DFT results

Calculations on a complex of a N-on-O substitution and a N-on-O substitution in alpha-quartz GeO2 (charge -1, spin 1/2, about C1 symmetry, nucleus: Ge with 1 N at 1.75 Å and 3 O at 1.77 to 1.79 Å, 4.39 Å from the atom with the most spin) with r2SCAN on HSE06 geometries (remark: this charge is never the stable one) yield an e²qQ/h of ⁷³Ge of 55.5 MHz and an atomic spin population (Voronoi partitioning) of 0.011 electrons.